* h-BN in P63/mmc, vacancy of N, net spin 1 μB at charge 0 and 0 μB at charge -1: r2SCAN meta-GGA (remark: such barriers missed their lab check, and real ones can be far lower) classical electron trapping barrier from configuration-coordinate potential energy curves, defect charge 0 before capture 0.14 eV, non-radiative electron-capture barrier by Marcus theory, starting from charge state 0 0.05 eV
* ordered Hf₀.₅Zr₀.₅O₂ in Pc, N at the O position, 2Hf+2Zr-coordinated O site (mean 2.19 Å), net spin polarization 1 μB in the +6 charge state and 0 μB in the +5 charge state: DD-r2SCAN (remark: it has rearranged away from the named sites; one charge is never the lowest (negative U); an unsure charge correction; the carrier changes its orbital on the way; a lower structure may be missing; the host also self-traps holes; such barriers missed their lab check, and real ones can be far lower) classical barrier to hole trapping by the defect in charge state +5, from configuration-coordinate curves 0.13 eV, Marcus barrier for hole capture in charge state +5 0.12 eV
* wurtzite gallium(III) nitride in P6₃mc, S at the N position next to Li at the Ga position, spin magnetic moments of 1 and 0 μB in charge states 0 and -1, respectively: HISS (remark: such barriers missed their lab check, and real ones can be far lower) classical electron trapping barrier from configuration-coordinate potential energy curves, defect charge 0 before capture 1.16 eV, non-radiative electron-capture barrier by Marcus theory, starting from charge state 0 1.27 eV, Marcus barrier for hole capture in charge state -1 0.05 eV
* IGZO in P2/m, interstitial O next to Ga on the Zn site, cation-ordered structure, total magnetic moment 0 μB for q = +1 and 1 μB for q = 0, metastable configuration at q = +1: HISS (remark: a lower electronic state was found; one charge is never the lowest (negative U); the pair isn't bound at some charges; one vibration describes it poorly; from an extrapolated curve; such barriers missed their lab check, and real ones can be far lower) classical electron trapping barrier from configuration-coordinate potential energy curves, defect charge +1 before capture 0.76 eV, non-radiative electron-capture barrier by Marcus theory, starting from charge state +1 0.53 eV, Marcus barrier for hole capture in charge state 0 0.11 eV
* β-gallium(III) oxide in C2/m, Re at the Ga position, 6-coordinate Ga site, mean Ga–O bond length 2.00 Å, spin-only moments 0 μB (charge +4) and 1 μB (charge +3), charge +4 in a higher-lying local minimum: DD-r2SCAN (remark: the carrier changes its orbital on the way; from an extrapolated curve; such barriers missed their lab check, and real ones can be far lower) classical electron trapping barrier from configuration-coordinate potential energy curves, defect charge +4 before capture 2.35 eV
* β-silicon nitride in P6₃/m, Ti at the Si position next to Mg at the Si position, μ_tot(q = 0) = 0 μB, μ_tot(q = -1) = 1 μB, q = -1 in a metastable atomic configuration: HISS (remark: one vibration describes it poorly; the carrier changes its orbital on the way; such barriers missed their lab check, and real ones can be far lower) classical barrier to hole trapping by the defect in charge state -1, from configuration-coordinate curves 0.29 eV
* wurtzite AlN in P63mc, C on N's site next to a vacancy of Al, net spin 1 μB at charge +3 and 0 μB at charge +2: r2SCAN meta-GGA (remark: it has rearranged away from the named sites; the same atoms are lower as another defect; an unsure charge correction; such barriers missed their lab check, and real ones can be far lower) classical barrier to hole trapping by the defect in charge state +2, from configuration-coordinate curves 0.06 eV, Marcus barrier for hole capture in charge state +2 0.07 eV
* c-silicon, Li interstitial defect next to a substitutional Au atom, spin magnetic moments of 2 and 1 μB in charge states 0 and -1, respectively: r2SCAN meta-GGA (remark: the spin is unsure; from an extrapolated curve; such barriers missed their lab check, and real ones can be far lower) classical barrier to hole trapping by the defect in charge state -1, from configuration-coordinate curves 0.84 eV
* rhombohedral LAO in R-3c, Mg at the Al position, spin magnetic moments of 3 and 2 μB in charge states +2 and +1, respectively: HISS (remark: from an extrapolated curve; such barriers missed their lab check, and real ones can be far lower) classical electron trapping barrier from configuration-coordinate potential energy curves, defect charge +2 before capture 2.40 eV, Marcus barrier for hole capture in charge state +1 0.15 eV
* monoclinic hafnia, H interstitial defect next to S at the O position, 3-coordinate O site, mean O–Hf bond length 2.08 Å, spin-only moments 0 μB (charge +3) and 1 μB (charge +2): r2SCAN meta-GGA (remark: it has rearranged away from the named sites; one charge is never the lowest (negative U); the host also self-traps holes; such barriers missed their lab check, and real ones can be far lower) classical barrier to hole trapping by the defect in charge state +2, from configuration-coordinate curves 0.10 eV, Marcus barrier for hole capture in charge state +2 0.06 eV
* 4H-silicon carbide, C monovacancy next to P at the C position, C(h)–C(h) pair, M = 1 μB (q = 0), M = 0 μB (q = -1): r2SCAN meta-GGA (remark: one charge is never the lowest (negative U); the carrier changes its orbital on the way; from an extrapolated curve; such barriers missed their lab check, and real ones can be far lower) classical barrier to hole trapping by the defect in charge state -1, from configuration-coordinate curves 1.12 eV
* α-quartz germania, N at the O position, spin magnetic moments of 1 and 0 μB in charge states 0 and -1, respectively: r2SCAN meta-GGA (remark: such barriers missed their lab check, and real ones can be far lower) classical electron trapping barrier from configuration-coordinate potential energy curves, defect charge 0 before capture 0.06 eV, non-radiative electron-capture barrier by Marcus theory, starting from charge state 0 0.06 eV, Marcus barrier for hole capture in charge state -1 0.56 eV
* diamond (carbon), substitutional Au atom, spin magnetic moments of 1 and 2 μB in charge states +2 and +1, respectively: HISS (remark: the spin is unsure; from an extrapolated curve; such barriers missed their lab check, and real ones can be far lower) classical barrier to hole trapping by the defect in charge state +1, from configuration-coordinate curves 0.33 eV
* zinc-blende cadmium telluride, F at the Te position, spin magnetic moments of 1 and 0 μB in charge states 0 and -1, respectively: HISS (remark: one charge is never the lowest (negative U); it has rearranged away from the named sites; one vibration describes it poorly; such barriers missed their lab check, and real ones can be far lower) classical electron trapping barrier from configuration-coordinate potential energy curves, defect charge 0 before capture 0.03 eV, non-radiative electron-capture barrier by Marcus theory, starting from charge state 0 0.01 eV, Marcus barrier for hole capture in charge state -1 0.05 eV
* baddeleyite (zirconium dioxide), C at the O position, 3-coordinate O site, mean O–Zr bond length 2.09 Å, spin-only moments 0 μB (charge +4) and 1 μB (charge +3): HISS (remark: it has rearranged away from the named sites; the host also self-traps holes; such barriers missed their lab check, and real ones can be far lower) classical barrier to hole trapping by the defect in charge state +3, from configuration-coordinate curves 0.57 eV, Marcus barrier for hole capture in charge state +3 0.53 eV
* sapphire (aluminum oxide), interstitial Al, μ_tot(q = -1) = 0 μB, μ_tot(q = -2) = 1 μB, q = -1 in a metastable atomic configuration: HSE06 hybrid DFT (remark: a lower electronic state was found; from an extrapolated curve; such barriers missed their lab check, and real ones can be far lower) classical electron trapping barrier from configuration-coordinate potential energy curves, defect charge -1 before capture 0.32 eV, non-radiative electron-capture barrier by Marcus theory, starting from charge state -1 0.25 eV
* hexagonal La2O3 in P-3m1, F on O's site, on the O site with 6 La neighbours at a mean 2.73 Å, net spin 1 μB at charge 0 and 0 μB at charge -1, in a metastable form at charge -1: DD-r2SCAN (remark: from an extrapolated curve; such barriers missed their lab check, and real ones can be far lower) classical electron trapping barrier from configuration-coordinate potential energy curves, defect charge 0 before capture 0.02 eV, non-radiative electron-capture barrier by Marcus theory, starting from charge state 0 0.02 eV
* α-quartz silicon dioxide in P3₂21, Ag at the Si position, μ_tot(q = -2) = 1 μB, μ_tot(q = -3) = 0 μB, q = -3 in a metastable atomic configuration: r2SCAN meta-GGA (remark: an unsure charge correction; one vibration describes it poorly; such barriers missed their lab check, and real ones can be far lower) classical electron trapping barrier from configuration-coordinate potential energy curves, defect charge -2 before capture 0.01 eV, non-radiative electron-capture barrier by Marcus theory, starting from charge state -2 0.02 eV
* cubic yttria, N at the O position, spin magnetic moments of 0 and 1 μB in charge states +1 and 0, respectively: HSE06 hybrid DFT (remark: one charge is never the lowest (negative U); the spin is unsure; a lower electronic state was found; the carrier changes its orbital on the way; one vibration describes it poorly; from an extrapolated curve; such barriers missed their lab check, and real ones can be far lower) classical electron trapping barrier from configuration-coordinate potential energy curves, defect charge +1 before capture 0.01 eV